formula & symmetry & case & theory & result & experiment \\
\hline
cubic magnesium hexafluorozirconate & - & vanadium dopant on a zirconium site, 1 out of 4 & r2SCAN meta-GGA & lattice constant a 7.908 angstrom; avg. dopant–NN distance (6 neighbors) 1.862 angstrom; change in cell volume per atom -2.665 % & - \\
PtAu & Cmmm & (100) surface, 8.3 Å film & HSEsol & calculated E$_{gap}$ 0.00 eV & bulk Au0.5Pt0.5 (alloy): band gap 0 eV (metallic, no gap) \\
tetragonal RuPtNi$_2$Al$_4$ & P4/mmm, No. 123 & - & HSE06 hybrid DFT & N(E) within ~0.4 eV of E$_F$ 0.286 states/eV per atom & - \\
hexagonal Pd$_6$AlSn$_2$ & P$\bar{6}$2m, No. 189 & - & r2SCAN+SOC & N(E) within ~0.4 eV of E$_F$ 0.311 states/eV per atom & - \\